r2SCAN run on a-In-Ga-O (cation ratio In:Ga = 1:1), O atom (bonded to 1 In and 2 Ga; 3.70 Å from the defect) at interstitial H (charge +1; as a hydroxyl; nearest metals Ga at 2.3 Å, Ga at 2.5 Å, In at 2.7 Å, In at 2.8 Å and Ga at 3.3 Å) (remark: not checked against measurements; a learned potential made the glass; includes a lasting rearrangement of the glass; without the cell's charged background, about 0.2 eV higher per unit of positive charge; with the core hole its sign may differ) finished: O 1s BE shift (initial state only) vs. mean O BE of the defect-free film = -0.27 eV, initial-state O 1s core-level shift (CLS) from the same atom's binding energy in the pristine structure = 0.19 eV
r2SCAN run on a-Ga-Zn-O (cation ratio Ga:Zn = 1:2), O atom (bonded to 1 Ga and 3 Zn; 2.99 Å from the defect) at an O vacancy holding two H (charge +2; as one H on metal and a hydroxyl; the missing O was bonded to 1 Ga and 3 Zn; nearest metals Zn at 1.7 Å, Zn at 2.0 Å, Zn at 2.9 Å, Ga at 3.0 Å and Zn at 3.1 Å) (remark: not checked against measurements; a learned potential made the glass; includes a lasting rearrangement of the glass; without the cell's charged background, about 0.2 eV higher per unit of positive charge; with the core hole its sign may differ) finished: O 1s BE shift (initial state only) vs. mean O BE of the defect-free film = 0.20 eV, initial-state O 1s core-level shift (CLS) from the same atom's binding energy in the pristine structure = 0.02 eV
r2SCAN run on amorphous mixed oxide of indium, gallium and zinc in the atomic proportions 2:3:1, O atom (bonded to 2 In and 1 Ga; to 2 In and 2 Ga without the defect; 1.95 Å from the defect) at an O vacancy (charge +2; the missing O was bonded to 1 In and 2 Ga; nearest metals In at 2.0 Å, Ga at 2.3 Å, Ga at 2.5 Å, Ga at 3.5 Å and Ga at 3.7 Å) (remark: not checked against measurements; a learned potential made the glass; includes a lasting rearrangement of the glass; without the cell's charged background, about 0.2 eV higher per unit of positive charge; with the core hole its sign may differ) finished: O 1s BE shift (initial state only) vs. mean O BE of the defect-free film = -0.24 eV, initial-state O 1s core-level shift (CLS) from the same atom's binding energy in the pristine structure = -0.10 eV
r2SCAN run on amorphous In-Ga-Zn oxide (In:Ga:Zn = 2:1:3), O atom (bonded to 1 In, 1 Ga and 1 Zn; 2.80 Å from the defect) at an O vacancy (charge +2; the missing O was bonded to 2 In and 2 Zn; nearest metals In at 2.3 Å, In at 2.6 Å, Zn at 2.7 Å, Zn at 3.0 Å and Zn at 3.1 Å) (remark: not checked against measurements; a learned potential made the glass; without the cell's charged background, about 0.2 eV higher per unit of positive charge; with the core hole its sign may differ) finished: O 1s BE shift (initial state only) vs. mean O BE of the defect-free film = 0.04 eV, initial-state O 1s core-level shift (CLS) from the same atom's binding energy in the pristine structure = 0.37 eV